DFT results

Formula & Space group & System & Method & Result & observed \\
\hline
Co$_{5}$Au & Cmmm & - & mBEEF & density of states within about 0.2 eV of the Fermi level 0.804 states/eV per atom; spin polarisation near the Fermi level -68.19 %; largest spin moment on one atom 1.885 μB & - \\
Mn$_{6}$B$_{2}$Si & Immm & biaxially strained by -2.4% in the (100) plane & r²SCAN & volume 9.1 Å³/atom & - \\
Ta2Nb2MoP5 & P-6m2 & P-6m2 order with 0% unlike pairs & PET-OMAD-S (machine-learned potential) & energy relative to the P-6m2 order with 13% unlike pairs -1.218 meV/atom & - \\
Mg$_{2}$CdZnS$_{4}$ & Cm & external pressure of 6 GPa & PBEsol & calculated smallest direct gap 2.289 eV & - \\
ThCu$_{2}$Sb$_{2}$ & P-3m1 & - & MACE-MPA-0 (machine-learned potential) & volume 23.7 Å³/atom & - \\
MgMnCl$_{4}$ & P2/m & - & PBEsol+DMFT & largest lasting moment of a d shell in the paramagnet 4.867 μB; largest instantaneous moment of a d shell 4.880 μB & - \\
Ti$_{2}$S$_{3}$Te & P3m1 & - & HSE06+D3(BJ) & density of states within about 0.2 eV of the Fermi level 0.226 states/eV per atom & - \\
cadmium telluride & P6$_{4}$22 & - & SevenNet-l3i5 (machine-learned potential) & elastic constant C44 13.52 GPa; Poisson's ratio (Hill average) 0.360; longitudinal speed of sound in a polycrystal 3.064 km/s; transverse speed of sound in a polycrystal 1.434 km/s; elastic Debye temperature 150.8 K & CdTe (phase not stated): Debye temperature = 158 K (low-temperature limit); CdTe (zincblende, F-43m): Poisson's ratio = 0.41, longitudinal speed of sound = 3.4 km/s (300 K), transverse speed of sound = 1.7 km/s (300 K) \\